Computed values

When V_O–2H complex near the interface of a-HfO2 on a-InGaZn4O7 (distance from interface 1 into the amorphous InGaZn4O7: 1.8 Å) is calculated with r2SCAN (remark: one site in one model; a lower structure may be missing; the passivant doesn't stay bonded at the defect; not checked against measurements), the passivation reaction energy referenced to H2 molecules, with the Fermi level at mid-gap of amorphous InGaZn4O7 (negative = exothermic) is -2.72 eV.
When a Si dangling bond (backed by two Si and one O) with added H near the interface of HfO2/nitrided SiO2 on Si(001) (0.4 Å into the Si from interface 4, the lower (001) face of Si against SiO2) is calculated with HISS (remark: one site in one model; a lower structure may be missing; the same calculation in HSE06 missed its lab check), the energy change on passivation, with atoms exchanged with H2 molecules and the Fermi level at the centre of the silicon band gap (negative if energy is released) is -1.45 eV.
When the Zn_In-H complex near the amorphous Al2O3/bixbyite In2O3(001) interface (in bixbyite In2O3, 3.9 Å from interface 1) is calculated with r2SCAN (remark: one site in one model; not checked against measurements), the reaction energy ΔE for passivation with a reservoir of H2 molecules and the Fermi level in the middle of the bixbyite In2O3 band gap (exothermic if ΔE < 0) is -1.90 eV.
When a Si dangling bond (backed by three Si) with added H near the interface of nitrided SiO2 on Si(001) (1.4 Å into the Si from interface 1) is calculated with HISS (remark: one site in one model; a lower structure may be missing; the same calculation in HSE06 missed its lab check), the energy change on passivation, with atoms exchanged with H2 molecules and the Fermi level at the centre of the silicon band gap (negative if energy is released) is -1.26 eV.
When H-decorated O vacancy near the interface of amorphous HfO2 on amorphous In2O3 (distance from interface 1 into the amorphous HfO2: 5.4 Å) is calculated with HSE06 (remark: one site in one model; a nearby site is lower; a lower state of another sort isn't counted; a lower structure may be missing; the passivant doesn't stay bonded at the defect; includes a wider rearrangement of the stack; not checked against measurements), the passivation reaction energy referenced to H2 molecules, with the Fermi level at mid-gap of amorphous In2O3 (negative = exothermic) is -3.57 eV.
We ran HSE06 on H-decorated O vacancy near the interface of amorphous HfO2 on amorphous In3GaZn2O8 (distance from interface 1 into the amorphous In3GaZn2O8: 6.4 Å) (remark: one site in one model; a lower structure may be missing; the passivant doesn't stay bonded at the defect; a nearby site is lower; a lower state of another sort isn't counted; not checked against measurements) and found that its passivation reaction energy referenced to H2 molecules, with the Fermi level at mid-gap of amorphous In3GaZn2O8 (negative = exothermic) is -1.39 eV.
When a Ga vacancy with added H near the interface of amorphous Al2O3 on amorphous InGa3Zn2O8 (distance from interface 1 into the amorphous InGa3Zn2O8: 2.2 Å) is calculated with HISS (remark: one site in one model; includes a wider rearrangement of the stack; not checked against measurements), the passivation reaction energy referenced to H2 molecules, with the Fermi level at mid-gap of amorphous InGa3Zn2O8 (negative = exothermic) is -2.37 eV.
We ran HSE06 on hafnium substituting for gallium together with added hydrogen near the amorphous HfO2/amorphous InGa3Zn2O8 interface (distance from interface 1 into the amorphous InGa3Zn2O8: 2.8 Å) (remark: one site in one model; includes a wider rearrangement of the stack; not checked against measurements) and found that its passivation reaction energy referenced to H2 molecules, with the Fermi level at mid-gap of amorphous InGa3Zn2O8 (negative = exothermic) is -2.18 eV.
We ran HISS on hafnium substituting for zinc together with added hydrogen near the amorphous Al2O3/amorphous InGaZn4O7 interface (distance from interface 1 into the amorphous InGaZn4O7: 2.3 Å) (remark: one site in one model; not checked against measurements) and found that its passivation reaction energy referenced to H2 molecules, with the Fermi level at mid-gap of amorphous InGaZn4O7 (negative = exothermic) is -1.17 eV.
We ran r2SCAN on an O vacancy with added H near the interface of amorphous Al2O3 on β-Ga2O3(-201) (distance from interface 1 into the amorphous Al2O3: 1.1 Å) (remark: one site in one model; a lower structure may be missing; the passivant doesn't stay bonded at the defect; a nearby site is lower; a lower state of another sort isn't counted; not checked against measurements) and found that its passivation reaction energy (negative if exothermic) exchanging atoms with H2 molecules (Fermi level at mid-gap of β-Ga2O3) is -0.29 eV.
We ran HSE06 on an N dangling bond (backed by three Ga) with added H near the interface of SiO2 on GaN(1-100) (1.0 Å into the GaN from interface 1) (remark: one site in one model; a lower structure may be missing; not checked against measurements) and found that its passivation energy ΔE_pass w.r.t. molecular H2 at EF − E_VBM = Eg/2 in GaN (< 0 if exothermic) is -2.52 eV.
We ran HISS on W on Ga's site with added H near the interface of amorphous Al2O3 on amorphous InGaZnO4 (0.5 Å into the amorphous InGaZnO4 from interface 1) (remark: one site in one model; includes a wider rearrangement of the stack; the passivant doesn't stay bonded at the defect; not checked against measurements) and found that its passivation reaction energy referenced to H2 molecules, with the Fermi level at mid-gap of amorphous InGaZnO4 (negative = exothermic) is -1.02 eV.
When a near-interface N dangling-bond defect (N bonded to two Si) with additional H in Si2N2O/Si(001) (distance from interface 1 into the amorphous Si2N2O: 0.4 Å) is calculated with HISS (remark: one site in one model; a lower structure may be missing; not checked against measurements), the energy change on passivation, with atoms exchanged with H2 molecules and the Fermi level at the centre of the silicon band gap (negative if energy is released) is -0.81 eV.
We ran r2SCAN on magnesium substituting for indium together with added hydrogen near the amorphous Al2O3/amorphous In3GaZn2O8 interface (distance from interface 1 into the amorphous In3GaZn2O8: 2.4 Å) (remark: one site in one model; not checked against measurements) and found that its passivation reaction energy referenced to H2 molecules, with the Fermi level at mid-gap of amorphous In3GaZn2O8 (negative = exothermic) is -2.41 eV.
When a carbon dangling bond (three silicon neighbors) with added hydrogen near the interface between SiO2 and the polar faces of 4H-SiC (depth 1.0 Å in the 4H-SiC, SiO2 on C-face (000-1), interface 2) is calculated with HSE06 (remark: one site in one model; a lower structure may be missing; this method missed its lab check), the ΔE_pass (molecular H2 reference, EF at 4H-SiC midgap, negative if exothermic) is -2.19 eV.
We ran r2SCAN on an N dangling bond (backed by three Ga) with added H near the interface of Al2SiO5 on GaN(0001) (distance from interface 2 1.2 Å, within GaN, (000-1) N-face in contact with Al2SiO5) (remark: one site in one model; a lower structure may be missing; not checked against measurements) and found that its passivation energy ΔE_pass w.r.t. molecular H2 at EF − E_VBM = Eg/2 in GaN (< 0 if exothermic) is -2.41 eV.
We ran r2SCAN on an O vacancy with added H near the interface of orthorhombic Hf0.5Zr0.5O2(100) on amorphous SiO2 (at a depth of 0.7 Å in orthorhombic Hf0.5Zr0.5O2, measured from interface 1) (remark: one site in one model; the passivant doesn't stay bonded at the defect; includes a wider rearrangement of the stack; its depth differs with its charge; not checked against measurements) and found that its passivation reaction energy (negative if exothermic) exchanging atoms with H2 molecules (Fermi level at mid-gap of orthorhombic Hf0.5Zr0.5O2) is -0.87 eV.
When an O DB (two Al backbonds) + H near the a-Al2O3/ML-MoS2 interface (distance from interface 2 into the amorphous Al2O3: 0.9 Å) is calculated with HISS (remark: one site in one model; a lower structure may be missing; not checked against measurements), the passivation reaction energy (negative if exothermic) exchanging atoms with H2 molecules (Fermi level at mid-gap of monolayer MoS2) is -1.58 eV.
When an O vacancy with added 2 H near the interface of Al2O3 on Si(001) (0.2 Å into the amorphous Al2O3 from interface 1, the upper (001) face of Si against Al2O3) is calculated with r2SCAN (remark: one site in one model; not checked against measurements), the energy change on passivation, with atoms exchanged with H2 molecules and the Fermi level at the centre of the silicon band gap (negative if energy is released) is -0.38 eV.
We ran HISS on As on Ga's site with added H near the interface of Al2O3 on As-terminated In0.5Ga0.5As(001) (8.3 Å deep in In0.5Ga0.5As, interface 1, top As-terminated In0.5Ga0.5As(001)/Al2O3 interface) (remark: one site in one model; the passivant doesn't stay bonded at the defect; not checked against measurements) and found that its passivation energy ΔE_pass w.r.t. molecular H2 at EF − E_VBM = Eg/2 in In0.5Ga0.5As (< 0 if exothermic) is 0.08 eV.
We ran HISS on a complex of added hydrogen and a trivalent carbon center (back-bonded to three Si) near the interface in Al2O3-covered 4H-SiC(0001) (depth 1.1 Å in the 4H-SiC, Al2O3 on C-face (000-1), interface 2) (remark: one site in one model; a lower structure may be missing; the same calculation in HSE06 missed its lab check) and found that its ΔE_pass (molecular H2 reference, EF at 4H-SiC midgap, negative if exothermic) is -1.86 eV.
When V_O–2H complex near the interface of a-SiO2 on a-InGaZnO4 (distance from interface 1 into the amorphous SiO2: 5.6 Å) is calculated with HISS (remark: one site in one model; the passivant doesn't stay bonded at the defect; includes a wider rearrangement of the stack; an unsure charge correction; not checked against measurements), the passivation reaction energy referenced to H2 molecules, with the Fermi level at mid-gap of amorphous InGaZnO4 (negative = exothermic) is -3.82 eV.
When an O DB (two Hf backbonds) + H near the a-HfO2/ML-WSe2 interface (distance from interface 2 into the amorphous HfO2: 1.4 Å) is calculated with r2SCAN+rVV10 (remark: one site in one model; a lower structure may be missing; not checked against measurements), the passivation reaction energy (negative if exothermic) exchanging atoms with H2 molecules (Fermi level at mid-gap of monolayer WSe2) is -0.50 eV.
When a Si dangling bond (backed by three N) with added H near the interface of SiO2 on Si3N4 (2.0 Å into the amorphous Si3N4 from interface 1) is calculated with r2SCAN (remark: one site in one model; a lower structure may be missing; not checked against measurements), the passivation reaction energy referenced to H2 molecules, with the Fermi level at mid-gap of amorphous Si3N4 (negative = exothermic) is -1.78 eV.
We ran HSE06 on an N dangling bond (backed by three Ga) with added H near the interface of SiO2 on the polar faces of Al0.25Ga0.75N (1.1 Å into the Al0.25Ga0.75N from interface 2, the N face, (000-1), of Al0.25Ga0.75N against SiO2) (remark: one site in one model; a lower structure may be missing; not checked against measurements) and found that its passivation energy ΔE_pass w.r.t. molecular H2 at EF − E_VBM = Eg/2 in Al0.25Ga0.75N (< 0 if exothermic) is -2.70 eV.
When an O vacancy with added 2 H near the interface of amorphous Al2O3 on amorphous SiO2 (0.6 Å into the amorphous Al2O3 from interface 1) is calculated with HISS (remark: one site in one model; a lower structure may be missing; includes a wider rearrangement of the stack; not checked against measurements), the passivation reaction energy referenced to H2 molecules, with the Fermi level at mid-gap of amorphous Al2O3 (negative = exothermic) is -1.42 eV.
We ran r2SCAN on a near-interface N dangling-bond defect (N bonded to two Si) with additional H in Si3N4/Si(001) (distance from interface 2 into the amorphous Si3N4: 4.1 Å) (remark: one site in one model; a lower structure may be missing; not checked against measurements) and found that its energy change on passivation, with atoms exchanged with H2 molecules and the Fermi level at the centre of the silicon band gap (negative if energy is released) is -1.28 eV.
We ran HISS on a Ge dangling bond (backed by two Si and one Ge) with added H near the interface of SiO2 on relaxed Si0.5Ge0.5(001) (0.9 Å into the Si0.5Ge0.5 from interface 1) (remark: one site in one model; a lower structure may be missing; the same calculation in HSE06 missed its lab check) and found that its passivation energy ΔE_pass w.r.t. molecular H2 at EF − E_VBM = Eg/2 in Si0.5Ge0.5 (< 0 if exothermic) is -1.07 eV.